First-principles data

1. BH₃(a) → BH₂(a) + H(a) on the Mo(110) surface with a preadsorbed fluorine density of 7.1 atoms/nm², in-plane cell area 1.12 nm²: harmonic transition-state theory on optB88-vdW//rev-vdW-DF2 (remark: the same calculation in rev-vdW-DF2 missed its lab check on clean surfaces' barriers; the layer rearranges into a higher form than its reference, and a lower one may exist; any barrier to entering the layer is left out) log10 of the reaction probability per collision from the gas (300 °C, if the layer doesn't block it) 0.0
2. reaction Ru(acac)2(CO)2* → Ru(acac)2(CO)* + CO* on Ru(0001) precovered with 7.5 H per nm², 1.59 nm² cell, acac: acetylacetonate: harmonic transition-state theory on rev-vdW-DF2 (remark: this method missed its lab check on clean surfaces' barriers; any barrier to entering the layer is left out; may be too fast, as any rise to the separated fragments isn't counted) log10 of the reaction probability per collision from the gas (300 °C, if the layer doesn't block it) 0.0